Calculated properties

Formula, Space group, System, Theory, Remark, Result
Si vacancy near the interface in a HfO2/SiO2/Si(001) stack, -, "Si region, 7.2 Å from its upper (001) boundary with SiO2 (interface no. 1), 4 Si in the site's first coordination shell", TASK, one site in one model; the defect moves or rebonds away from this site; the same calculation in HSE06 missed its lab check, "trap energy ET − EV for the -1/-2 transition, referenced to the Si valence band 0.84 eV"
orthorhombic yttrium fluoride, -, P at an interstitial site, HSE, a lower state may be missing; a charge may not be stable; a further charge may be stable; the carriers may be the host's own; this method missed its lab check, minimum stable charge q_min -5 e
pristine Al(111), -, "ordered monolayer of the thiol C11H22S (R-SH → RS* + ½ H2, R = undec-10-enyl), surface density 3.63 molecules per nm², 1 in each cell", rev-vdW-DF2, this kind of calculation missed its lab check, "SAM thickness (uncoated surface's top atom to molecules' top atom, H atoms excluded) 11.0 angstrom"
"W/o-HfO2/W stack in short circuit ((001)-oriented Pca2_1 film, (110)-oriented metal)", -, "8 cation planes thick, bcc W strained to fit the film, abrupt single-domain model, polarization counted from cubic fluorite, with 1/2 O removed for each outermost cation at its top interface, polarized away from the top interface, planes counted from the interface that the polarization points away from", r²SCAN+rVV10, not checked against measurements, average cation charge from Bader analysis in cation layer 1 2.30 e; average cation charge from Bader analysis in cation layer 2 2.65 e; average cation charge from Bader analysis in cation layer 3 2.65 e; average cation charge from Bader analysis in cation layer 4 2.65 e; average cation charge from Bader analysis in cation layer 5 2.65 e; average cation charge from Bader analysis in cation layer 6 2.66 e
B3 aluminum antimonide, -, Pt at an interstitial site, DD-RSH-CAM, -, "nearest-neighbour Pt–Al distance, charge state 0 2.52 angstrom; nearest-neighbour Pt–Al distance, charge state -2 2.43 angstrom"
hafnon (hafnium silicate), -, "Fe replacing Hf, spin-polarized, total moment 6 μB at charge state 0 and 5 μB at charge state -1", HSE, the spin is unsure, ΔQ in the one-dimensional configuration coordinate diagram (0/-1) 3.11 amu^½ Å; maximum atomic displacement between charge states 0 and -1 0.28 angstrom
ZB gallium arsenide, -, "Li at an interstitial site complexed with Cu replacing Ga, charge -1, atom: Cu with 4 As at 2.32 to 2.42 Å and 1 Li at 2.38 Å, part of the defect", r²SCAN ΔSCF, "such values missed their lab check, which had only other elements; one k-point can split like atoms by about 0.3 eV", "Cu 2p XPS chemical shift vs. Cu on the Ga site (q = -2) 0.49 eV; initial-state term of ΔEB(Cu 2p) (reference: Cu on the Ga site, defect charge -2) 0.40 eV; final-state contribution to the Cu 2p core-level shift relative to Cu on the Ga site in charge state -2 0.09 eV"
interstitial Si near the interface of Si4O5N2 on Si(001), -, "in a-Si4O5N2, 0.3 Å from interface 1, nearest neighbours 1 N + 3 Si (q = +2) and 1 O + 2 Si (q = -2)", HSE, one site in one model; includes a wider rearrangement of the stack; the defect moves or rebonds away from this site; not converged with the cell's size; this method missed its lab check, "effective correlation energy U (negative for negative-U behavior), charge state +1 -1.43 eV"
cubic indium(III) oxide, -, "S replacing O, C1 geometry, q = 0", RPBE at r²SCAN's lattice, -, "interatomic distance d_S–In from the defect S, averaged over 3 adjacent In atoms 2.399 angstrom"
adsorbed SiF3N(CH3)2 on ZrSi2(021) (axes c < a < b) with Si termination, -, -, rev-vdW-DF2, this method missed its lab check, "E_ads (negative if bound) -0.50 eV; formation energy w.r.t. CH4(g), NH3(g), SiH4(g), HF(g) and H2(g) -3.08 eV"
amorphous In-Ga-Zn oxide (In:Ga:Zn = 1:2:1), -, "O atom (bonded to 2 Ga and 1 Zn; 2.88 Å from the defect) at an O vacancy (charge 0; the missing O was bonded to 1 In and 2 Ga; nearest metals Ga at 1.6 Å, Ga at 1.6 Å, In at 2.9 Å, Ga at 3.1 Å and Zn at 3.1 Å)", r²SCAN, not checked against measurements; a learned potential made the glass; with the core hole its sign may differ, "O 1s XPS binding energy shift (initial-state approximation) referenced to the mean of all O sites in the defect-free film -0.22 eV; ΔEB(O 1s, initial state) with respect to the same site in the defect-free cell -0.18 eV"
amorphous In-Ga mixed oxide with a molar In-to-Ga ratio of 1:1, -, "O atom (neighbours Ga at 1.83 Å (which has 3 O), In at 2.10 Å (6 O), In at 2.45 Å (6 O); 2.99 Å from the defect) at an O vacancy (charge +1; the missing O was bonded to 1 In and 2 Ga; nearest metals Ga at 1.6 Å, In at 2.1 Å, Ga at 2.8 Å, In at 3.4 Å and Ga at 3.5 Å)", r²SCAN, not checked against measurements; a learned potential made the glass, ¹⁷O isotropic hyperfine coupling constant -32.4 MHz; smallest-magnitude principal value of the ¹⁷O hyperfine tensor -16.5 MHz; intermediate-magnitude ¹⁷O A-tensor principal component -17.2 MHz; ¹⁷O hyperfine coupling Azz (largest-magnitude principal value) -63.6 MHz
an extra W atom in amorphous Ga2O3, -, "charge +5, mean over cells", DD-PBE0 on r²SCAN geometries, not checked against measurements; a learned potential made the glass; charge or spin leaves the guest in some cells; a saddle is unconfirmed; a lower path may be missing; an electronic state is unsure, diffusion barrier for 10 Å of travel starting at the global-minimum site 8.14 eV
gas-phase ion-pair formation e⁻ + Nb(SiMe3)Cl4 → NbCl4⁻ + SiMe3⁺ + e⁻, -, -, B2GP-PLYP-D3(BJ)//ωB97X-D3(BJ), not checked against measurements, 0 K thermochemical limit for the reaction 5.46 eV
Si dangling bond (backed by three Si) with added Br near the interface of SiO2 on Si0.75Ge0.25(001) strained to Si, -, "depth in Si0.75Ge0.25 = 0.8 Å, relative to interface 2", HISS, "one site in one model; the site was built around H, so may be tight; a lower structure may be missing; not checked against measurements", "Br binding energy at fixed charge state q = 0 (free-atom reference, positive = bound) 2.46 eV; bromine binding energy referenced to the free atom (Fermi energy at the Si0.75Ge0.25 valence-band maximum, positive if favourable) 2.46 eV; binding energy with respect to free atomic bromine for a mid-gap Fermi level in Si0.75Ge0.25 (positive means favourable) 2.46 eV; binding energy relative to an isolated Br atom with the Fermi level at the conduction band minimum of Si0.75Ge0.25 (positive = bound) 2.29 eV"
Bi at the fcc Cu Σ9 (114)[1-10] symmetric tilt GB, -, "replacing Cu at the most open boundary site, coverage of one solute atom per 1.08 nm²", r²SCAN, this method missed its lab check, energy of the segregated solute minus that of the solute on a substitutional site in bulk Cu -0.97 eV
CH3CH2OH* → CH3CH2O* + H* on ethylbenzene-precovered Mo(110) (1.7 molecules/nm²), -, "1.75 nm² cell, PhEt: ethylbenzene", optB88-vdW//rev-vdW-DF2, not checked against measurements; the search may have missed a lower arrangement of the layer, energy of reaction with all species adsorbed separately -1.63 eV
the reaction HCHO* → HCO* + H* on Ru(0001) precovered with 1.3 PhEt per nm², -, "1.59 nm² cell, PhEt: ethylbenzene", optB88-vdW//rev-vdW-DF2, the same calculation in rev-vdW-DF2 missed its lab check on clean surfaces' barriers; the clean surface's cell may differ in width, "ΔΔE_TS (covered − clean, each vs. gas phase) -0.12 eV"
"Si(100)-(2×1), with one F on each dimer atom", -, "one impact of a neutral 25 eV F atom, incident along the normal, on a line that passes 1.31 Å from Si 2.5 Å below the top and 0.63 Å from Si 3.9 Å below the top, slab at 0 K, depths below the host's highest atom, negative above it", r²SCAN molecular dynamics, "the slab is thin for this impact; one trajectory, not a mean", projectile depth d(t = 542.8 fs) 3.03 angstrom
"aqueous conversion of [Cu(H3SiO4)2]⁻ (linear, singlet, ligand bound by 2 O, protonated at O ×6) to [Cu(H3SiO4)2(H2O)]⁻ (trigonal planar, singlet, ligand bound by 2 O, protonated at O ×6)", -, "balanced by liquid water; ligand, in any protonation state: silicate", ωB97M-V/SMD//B3LYP-D4 with 12 explicit outer waters and a learned potential's vibrations, not checked against measurements; unsure by about 10 kJ/mol, Gibbs energy change under standard-state conditions at 25 °C 13.0 kJ mol⁻¹
zinc-blende SiGe, -, "Au replacing Si, chemically ordered alloy, total spin moment of 1 μ_B in the 0 charge state and 0 μ_B in the -1 charge state", r²SCAN, the spin is unsure; this method missed its lab check, (0/1-) thermodynamic transition level above the valence band edge 0.36 eV; (0/1-) thermodynamic transition level below the conduction band edge 0.41 eV
H-covered AlN(0001)-2×2 with N adatoms, -, "reaction CH3(g) + H* → CH4(g) (abstraction by a radical) at a surface N adatom, 1.00 nm² cell", transition-state theory on HSE06-D3(BJ)//r²SCAN+rVV10, r2SCAN+rVV10 missed its lab check on barriers; a higher saddle may lie on the way; the barrier may be largely the molecule's release from another site, log10 of the gas-surface reaction rate in s⁻¹ per free site at a reactant gas pressure of 1 Torr and 1100 °C 2.3; log10 of the gas-surface reaction rate in s⁻¹ per free site at a reactant gas pressure of 1 Torr and 1350 °C 2.7; log10 of the gas-surface reaction rate in s⁻¹ per free site at a reactant gas pressure of 1 Torr and 1600 °C 3.0
diffusion of the interstitial C along the coincidence interface of B20 CoSi(001) with Ti-terminated TiN(111), -, "6:15 surface unit cells, twist angle 0°, in-plane strain in TiN of 1.5% and -2.4%", GGA-PBEsol, the same calculation in r2SCAN missed its lab check; an idealized interface; not relaxed in its magnetic state; the interface was relaxed in a higher electronic state, E_segr vs the same defect in bulk CoSi (<0 = bound) -4.03 eV
gaseous AuMe2(PMe3), -, name: dimethyl(trimethylphosphine)gold, binary-encounter-Bethe (BEB) theory on G0W0 levels//ωB97X-D3(BJ), not checked against measurements, ⟨σ_ion v⟩ for Maxwellian electrons at kT_e = 2 eV 1.6e-15 m³/s; ⟨σ_ion v⟩ for Maxwellian electrons at kT_e = 3 eV 9e-15 m³/s; ⟨σ_ion v⟩ for Maxwellian electrons at kT_e = 5 eV 4.7e-14 m³/s; ⟨σ_ion v⟩ for Maxwellian electrons at kT_e = 10 eV 2.2e-13 m³/s
"aqueous conversion of [Bi(NH3)3(H2O)5]³⁺ (distorted dodecahedral, singlet) to [Bi(NH3)3(H2O)3]³⁺ (octahedral, singlet)", -, water gained or lost referenced to the liquid, LC-ωPBE-D3(BJ)/SMD//B3LYP-D4 with no outer waters, not checked against measurements, Gibbs energy change under standard-state conditions at 25 °C -14.2 kJ mol⁻¹
alpha-aluminum oxide, -, "F at an interstitial site, charge state +1, free-carrier scattering neglected, defect concentration 1 × 10²⁰ cm⁻³, directionally averaged", PBEsol (partly with r²SCAN force constants) + T-matrix and Boltzmann transport, the same calculation in r2SCAN missed its lab check on dopants that give free carriers; the defect's scattering is probably a little low; may not be converged in the phonon mesh, lattice thermal conductivity at 300 K with a boundary scattering length of 20 nm 10.6 W/mK; lattice thermal conductivity at 300 K with a boundary scattering length of 100 nm 16.3 W/mK; lattice thermal conductivity at 300 K with a boundary scattering length of 1000 nm 23.3 W/mK
(001)-oriented anatase-phase TiO2 with HF adsorbed on its previously bare surface at an areal density of 7.0 nm⁻², -, "removal of one surface atom as H2O(g), surface unit cell of 1.28 nm²", rev-vdW-DF2//r²SCAN+rVV10, "not checked against measurements; a rebuilt layer, which a real surface needn't reach; an upper bound; the starting surface has a lower form", "lowest-energy removal cost among the sites examined, any ligands taken off the surface 0.95 eV"
amorphous Ru36Ta24C40 (a-Ru36Ta24C40), -, liquid-quenched, GGA-PBEsol, some light atoms bonded to each other; a learned potential made the glass, typical Ta–Ta nearest-neighbor distance 3.02 angstrom; typical interatomic distance from tantalum to the closest ruthenium 2.69 angstrom; typical interatomic distance from tantalum to the closest carbon 2.14 angstrom; typical Ru–Ru nearest-neighbor distance 2.66 angstrom; typical interatomic distance from ruthenium to the closest carbon 2.01 angstrom; typical C–C nearest-neighbor distance 2.76 angstrom
Si2N2O, Cmc21, "Cr on Si's site, charge -1, spin 3/2, about C1 symmetry, nucleus: Cr with 1 O at 1.84 Å and 3 N at 1.91 to 1.92 Å, part of the defect and with the most spin", DD-PBE0 on HSE06 geometries, "transition-metal guests' couplings missed their lab check; the orbital term is left out, and may be large", isotropic ⁵³Cr hyperfine coupling constant 25.4 MHz; b(⁵³Cr) (hyperfine convention A∥ = a_iso + 2b) -3.49 MHz
α-cristobalite SiO2(101) surface with a single-silanol density of 4.9 nm⁻², -, "reaction O-Ni(C5H5)* + N2H4 → O-Ni(NHNH2)* + CpH (co-reactant's ligand exchange; following O-H* + NiCp2 → O-Ni(C5H5)* + CpH; the grafted Ni is bonded to one O of the surface), surface cell area 1.63 nm²", r²SCAN+rVV10, this method missed its lab check on barriers, "ΔE‡ (from the adsorbed state) 1.60 eV; ETS − E(separated reactants) 0.34 eV; activation energy of the reverse reaction starting from the adsorbed products 0.09 eV; energetic span of the reaction path, desorption included (largest rise from any state to a later one) 1.77 eV"
homogeneous gas reaction in which IrH(CO)3 oxidatively adds Si2H6 to afford IrH(SiH3)2(CO)3, -, -, ωB97M-V//ωB97X-D3(BJ), this method missed its lab check on transition metals' reaction enthalpies, ΔH_rxn at 298 K -164.3 kJ mol⁻¹; Gibbs free energy of the products relative to the reactants at 100 °C and 1 bar -100.9 kJ mol⁻¹; Gibbs free energy of the products relative to the reactants at 200 °C and 1 bar -83.3 kJ mol⁻¹; Gibbs free energy of the products relative to the reactants at 300 °C and 1 bar -65.8 kJ mol⁻¹; Gibbs free energy of the products relative to the reactants at 400 °C and 1 bar -48.3 kJ mol⁻¹
amorphous Ga-Zn oxide (Ga:Zn = 1:1), -, "Ga atom (with a share of the trapped electrons; neighbours O at 1.92, 1.92 and 2.07 Å; nearest metal Zn at 2.36 Å; 3.43 Å from the defect) at interstitial H (charge -1; as a hydroxyl; nearest metals Ga at 2.4 Å, Zn at 2.5 Å, Zn at 2.5 Å, Ga at 2.8 Å and Ga at 3.0 Å)", r²SCAN ΔSCF, "not checked against measurements; a learned potential made the glass; metals trap two of the electrons; without the cell's charged background, about 0.2 eV higher per unit of positive charge", XPS chemical shift ΔEb of the Ga 2p level relative to its mean in the defect-free film -0.64 eV